- PtSi/Si(111) interface, with Ba segregated at the interface: r2SCAN with HSE06 band edges (remark: this method failed its lab check) n-type Schottky barrier height 0.52 eV, p-type Schottky barrier height 0.60 eV
- YGa6/GaAs(100) interface: r2SCAN with HSE06 band edges (remark: this method failed its lab check) n-type Schottky barrier height 0.24 eV, p-type Schottky barrier height 0.98 eV